First-principles data

Within r2SCAN, an O atom (of a hydroxyl; neighbours Ga at 1.93 Å (which has 4 O), Zn at 2.13 Å (4 O), Zn at 2.19 Å (4 O); H at 0.993 Å; 0.99 Å from the defect) at interstitial H (charge +1; as a hydroxyl; nearest metals Zn at 2.4 Å, Ga at 2.5 Å, Zn at 2.6 Å, Ga at 2.6 Å and Zn at 2.8 Å) in amorphous Ga-Zn oxide (Ga:Zn = 1:5) (remark: not checked against measurements; a learned potential made the glass; without the cell's charged background, about 0.2 eV higher per unit of positive charge; with the core hole its sign may differ) is found to have an initial-state O 1s binding-energy shift (relative to its element's mean in the defect-free film) of 1.54 eV and an initial-state O 1s binding-energy shift (relative to the same atom without the defect) of 1.82 eV.
Within r2SCAN, an O atom (bonded to 1 In and 2 Zn; 2.92 Å from the defect) at interstitial H (charge -1; as H on metal; nearest metals Zn at 1.6 Å, Zn at 1.7 Å, Zn at 2.9 Å, Zn at 3.1 Å and Zn at 3.2 Å) in amorphous phase of In-Ga-Zn-O with 1:3:6 cation stoichiometry (remark: not checked against measurements; a learned potential made the glass; usually not the lowest form at this charge; includes a lasting rearrangement of the glass; without the cell's charged background, about 0.2 eV higher per unit of positive charge; with the core hole its sign may differ) is found to have an initial-state O 1s binding-energy shift (relative to its element's mean in the defect-free film) of -0.31 eV and an initial-state O 1s binding-energy shift (relative to the same atom without the defect) of -0.09 eV.
An O atom (neighbours Ga at 1.85 Å (which has 4 O), In at 2.10 Å (5 O), In at 2.16 Å (5 O)) in amorphous In-Ga oxide (In:Ga = 1:2) (defect-free, quenched sample 5) was studied in r2SCAN (remark: not checked against measurements; a learned potential made the glass), where its initial-state O 1s binding-energy shift (relative to its element's mean in the defect-free film) equals 0.28 eV.
An O atom (bonded to 3 Ga; 3.22 Å from the defect) at an O vacancy (charge 0; the missing O was bonded to 2 Ga and 2 Zn; nearest metals Zn at 1.6 Å, Zn at 1.6 Å, Ga at 1.9 Å, Ga at 2.5 Å and Ga at 3.5 Å) in non-crystalline Ga-Zn oxide of metal composition Ga:Zn = 2:1 was studied in r2SCAN (remark: not checked against measurements; a learned potential made the glass; with the core hole its sign may differ), where its initial-state O 1s binding-energy shift (relative to its element's mean in the defect-free film) equals 0.31 eV and its initial-state O 1s binding-energy shift (relative to the same atom without the defect) equals 0.15 eV.
Within r2SCAN, an O atom (bonded to 3 In and 1 Zn; 3.79 Å from the defect) at interstitial H (charge +1; as a hydroxyl; nearest metals Zn at 2.4 Å, Zn at 2.4 Å, In at 2.5 Å, In at 2.6 Å and Ga at 2.7 Å) in amorphous phase of In-Ga-Zn-O with 2:1:2 cation stoichiometry (remark: not checked against measurements; a learned potential made the glass; without the cell's charged background, about 0.2 eV higher per unit of positive charge; with the core hole its sign may differ) is found to have an initial-state O 1s binding-energy shift (relative to its element's mean in the defect-free film) of 0.04 eV and an initial-state O 1s binding-energy shift (relative to the same atom without the defect) of 0.14 eV.
An O atom (bonded to 2 In and 2 Zn; 2.69 Å from the defect) at an O vacancy (charge +2; the missing O was bonded to 1 In and 3 Zn; nearest metals Zn at 2.3 Å, In at 2.4 Å, Zn at 2.8 Å, Zn at 2.9 Å and Zn at 3.0 Å) in non-crystalline In-Zn oxide of metal composition In:Zn = 1:2 was studied in r2SCAN (remark: not checked against measurements; a learned potential made the glass; without the cell's charged background, about 0.2 eV higher per unit of positive charge; with the core hole its sign may differ), where its initial-state O 1s binding-energy shift (relative to its element's mean in the defect-free film) equals 0.63 eV and its initial-state O 1s binding-energy shift (relative to the same atom without the defect) equals 0.57 eV.
Within r2SCAN, an O atom (bonded to 2 In, 1 Ga and 1 Zn; 3.40 Å from the defect) at an O vacancy (charge 0; the missing O was bonded to 2 In and 2 Ga; nearest metals Ga at 1.6 Å, In at 1.8 Å, In at 2.5 Å, Ga at 2.8 Å and Zn at 2.9 Å) in amorphous In-Ga-Zn oxide (In:Ga:Zn = 2:3:1) (remark: not checked against measurements; a learned potential made the glass; with the core hole its sign may differ) is found to have an initial-state O 1s binding-energy shift (relative to its element's mean in the defect-free film) of 0.33 eV and an initial-state O 1s binding-energy shift (relative to the same atom without the defect) of 0.50 eV.
An O atom (bonded to 4 In; 3.70 Å from the defect) at an O vacancy holding one H (charge -1; as H on metal; the missing O was bonded to 3 In; nearest metals In at 1.9 Å, In at 2.0 Å, In at 2.7 Å, Zn at 3.0 Å and Zn at 3.1 Å) in non-crystalline In-Zn oxide of metal composition In:Zn = 2:1 was studied in r2SCAN (remark: not checked against measurements; a learned potential made the glass; it may ionize in a larger cell; metals trap two of the electrons, and in HSE06 such forms are almost never as stable as charge +1; without the cell's charged background, about 0.2 eV higher per unit of positive charge; with the core hole its sign may differ), where its initial-state O 1s binding-energy shift (relative to its element's mean in the defect-free film) equals -0.04 eV and its initial-state O 1s binding-energy shift (relative to the same atom without the defect) equals -0.13 eV.
Within r2SCAN, an O atom (bonded to 4 In; 3.89 Å from the defect) at interstitial H (charge +1; as a hydroxyl; nearest metals In at 2.6 Å, In at 2.6 Å, In at 2.8 Å, Ga at 2.8 Å and Ga at 3.0 Å) in amorphous In-Ga oxide (In:Ga = 2:1) (remark: not checked against measurements; a learned potential made the glass; without the cell's charged background, about 0.2 eV higher per unit of positive charge; with the core hole its sign may differ) is found to have an initial-state O 1s binding-energy shift (relative to its element's mean in the defect-free film) of 0.62 eV and an initial-state O 1s binding-energy shift (relative to the same atom without the defect) of 0.04 eV.
Within r2SCAN, an O atom (bonded to 1 In and 2 Ga; 3.20 Å from the defect) at an O vacancy (charge +2; the missing O was bonded to 1 In and 2 Ga; nearest metals In at 1.9 Å, Ga at 2.2 Å, Ga at 2.7 Å, Ga at 3.4 Å and Ga at 3.5 Å) in amorphous In-Ga-Zn oxide (In:Ga:Zn = 3:2:1) (remark: not checked against measurements; a learned potential made the glass; includes a lasting rearrangement of the glass; without the cell's charged background, about 0.2 eV higher per unit of positive charge; with the core hole its sign may differ) is found to have an initial-state O 1s binding-energy shift (relative to its element's mean in the defect-free film) of -0.29 eV and an initial-state O 1s binding-energy shift (relative to the same atom without the defect) of -0.27 eV.
Within r2SCAN, an O atom (bonded to 2 In and 1 Ga; 3.82 Å from the defect) at interstitial H (charge -1; as H on metal; nearest metals Zn at 1.6 Å, In at 1.9 Å, In at 3.0 Å, In at 3.4 Å and In at 3.5 Å) in amorphous phase of In-Ga-Zn-O with 3:1:1 cation stoichiometry (remark: not checked against measurements; a learned potential made the glass; usually not the lowest form at this charge; without the cell's charged background, about 0.2 eV higher per unit of positive charge; with the core hole its sign may differ) is found to have an initial-state O 1s binding-energy shift (relative to its element's mean in the defect-free film) of -0.25 eV and an initial-state O 1s binding-energy shift (relative to the same atom without the defect) of -0.23 eV.
Within r2SCAN, an O atom (bonded to 1 In, 2 Ga and 1 Zn; 3.74 Å from the defect) at an O vacancy (charge +2; the missing O was bonded to 3 Ga; nearest metals Ga at 1.6 Å, Ga at 2.1 Å, Ga at 2.7 Å, Ga at 2.7 Å and In at 3.2 Å) in melt-quenched amorphous InGaZnO₄ (quench rate 3 K/ps) (remark: not checked against measurements; a learned potential made the glass; includes a lasting rearrangement of the glass; without the cell's charged background, about 0.2 eV higher per unit of positive charge; with the core hole its sign may differ) is found to have an initial-state O 1s binding-energy shift (relative to its element's mean in the defect-free film) of 0.22 eV and an initial-state O 1s binding-energy shift (relative to the same atom without the defect) of -0.17 eV.
An O atom (bonded to 3 In; 3.30 Å from the defect) at an O vacancy holding one H (charge +1; as H on metal; the missing O was bonded to 4 In; nearest metals In at 2.3 Å, In at 2.4 Å, In at 2.5 Å, In at 2.6 Å and In at 3.5 Å) in a-In₂O₃ was studied in r2SCAN (remark: not checked against measurements; a learned potential made the glass; without the cell's charged background, about 0.2 eV higher per unit of positive charge; with the core hole its sign may differ), where its initial-state O 1s binding-energy shift (relative to its element's mean in the defect-free film) equals -0.21 eV and its initial-state O 1s binding-energy shift (relative to the same atom without the defect) equals 0.39 eV.
Within r2SCAN, an O atom (bonded to 2 Ga and 1 Zn; to 3 Ga without the defect; 3.99 Å from the defect) at interstitial H (charge -1; as a hydroxyl; nearest metals Zn at 2.2 Å, Zn at 2.3 Å, Zn at 2.4 Å, Zn at 2.5 Å and Zn at 2.8 Å) in non-crystalline Ga-Zn oxide of metal composition Ga:Zn = 1:1 (remark: not checked against measurements; a learned potential made the glass; metals trap two of the electrons; includes a lasting rearrangement of the glass; without the cell's charged background, about 0.2 eV higher per unit of positive charge; with the core hole its sign may differ) is found to have an initial-state O 1s binding-energy shift (relative to its element's mean in the defect-free film) of -0.24 eV and an initial-state O 1s binding-energy shift (relative to the same atom without the defect) of -0.15 eV.
Within r2SCAN, an O atom (bonded to 1 In and 3 Zn; 3.04 Å from the defect) at an O vacancy (charge +2; the missing O was bonded to 4 Zn; nearest metals Zn at 2.5 Å, Zn at 2.6 Å, Zn at 2.6 Å, Zn at 2.9 Å and Zn at 3.0 Å) in amorphous phase of In-Ga-Zn-O with 5:1:6 cation stoichiometry (remark: not checked against measurements; a learned potential made the glass; without the cell's charged background, about 0.2 eV higher per unit of positive charge; with the core hole its sign may differ) is found to have an initial-state O 1s binding-energy shift (relative to its element's mean in the defect-free film) of 0.18 eV and an initial-state O 1s binding-energy shift (relative to the same atom without the defect) of -0.04 eV.
An O atom (bonded to 2 Ga and 1 Zn; 3.51 Å from the defect) at interstitial H (charge -1; as a hydroxyl; nearest metals Ga at 2.3 Å, Ga at 2.6 Å, Ga at 2.7 Å, Zn at 3.0 Å and Ga at 3.2 Å) in non-crystalline Ga-Zn oxide of metal composition Ga:Zn = 5:1 was studied in r2SCAN (remark: not checked against measurements; a learned potential made the glass; metals trap two of the electrons; includes a lasting rearrangement of the glass; without the cell's charged background, about 0.2 eV higher per unit of positive charge; with the core hole its sign may differ), where its initial-state O 1s binding-energy shift (relative to its element's mean in the defect-free film) equals -0.60 eV and its initial-state O 1s binding-energy shift (relative to the same atom without the defect) equals -0.32 eV.
An O atom (bonded to 2 In and 2 Zn; to 2 In and 1 Zn without the defect; 2.90 Å from the defect) at an O vacancy holding two H (charge +2; as one H on metal and a hydroxyl; the missing O was bonded to 3 In and 1 Zn; nearest metals In at 2.1 Å, In at 2.3 Å, Zn at 2.3 Å, In at 2.6 Å and Ga at 3.3 Å) in amorphous phase of In-Ga-Zn-O with 4:1:1 cation stoichiometry was studied in r2SCAN (remark: not checked against measurements; a learned potential made the glass; without the cell's charged background, about 0.2 eV higher per unit of positive charge; with the core hole its sign may differ), where its initial-state O 1s binding-energy shift (relative to its element's mean in the defect-free film) equals 0.08 eV and its initial-state O 1s binding-energy shift (relative to the same atom without the defect) equals 0.84 eV.